With PBE, we obtain for rocksalt VH a formation energy per atom of -0.16 eV/atom.
Calculations on GeSSe (P3m1) with PBE+D3(BJ) yield a formation energy per atom of -0.24 eV/atom.
Calculations on AlB7N8 (Imm2) with PET-OMat-S+D3(BJ) (machine-learned potential) yield a formation energy per atom of -1.07 eV/atom.
Calculations on Cr4Os2B (Fd-3m) with PBE yield a formation energy per atom of 0.17 eV/atom.
Calculations on LiIn (R-3m) with rSCAN (remark: doubtful: it includes the strain energy of another functional's geometry) yield a formation energy per atom of -0.22 eV/atom.
With vdW-DF, we obtain for LiV2O4 spinel (Imma symmetry before relaxation) a formation energy per atom of -2.58 eV/atom.
Calculations on Heusler NbRu2Al with r2SCAN+SOC (remark: doubtful: it includes the strain energy of another functional's geometry) yield a formation energy per atom of -0.72 eV/atom.
With PBE, we obtain for Ge2AlTaO6 (P4/mmm) a formation energy per atom of -1.93 eV/atom.
With PBEsol, we obtain for CaBaH4 (P-6m2) (remark: doubtful: it includes the strain energy of another functional's geometry) a formation energy per atom of -0.59 eV/atom.
Experiment gives SiCu3 (phase not stated) a formation enthalpy of -13.6 kJ/mol. Calculations on SiCu3 (Pm-3m) with LDA yield a formation energy per atom of -0.10 eV/atom.
With LDA, we obtain for ScInGaN3 (C2/m) a formation energy per atom of -0.83 eV/atom.
With SevenNet-0 (machine-learned potential), we obtain for Ca2Ga2O5 (Ima2) a formation energy per atom of -2.42 eV/atom.